DFT results

Compound, Space group, Theory, Formation energy [eV per atom], measured
LiFeGe2O6, C2/c, r2SCAN+U, -1.94, -
K2NiF4-type K2FeF4, -, r2SCAN+U, -2.84, -
La6Ge2RuS14, P3, r²SCAN, -1.84, -
cerium oxytelluride, I4/mmm, r²SCAN, -3.21, -
dicalcium stannate, Imma, r²SCAN, -2.65, -
bismuth magnesium titanate, R3, r²SCAN, -2.25, -
trigonal lanthanum(III) fluoride, -, r²SCAN, -4.51, "formation enthalpy -405 kcal/mol, or -4.39 eV/atom (298 K)"
Sc2AsTe, P63/mmc, r²SCAN, -1.55, -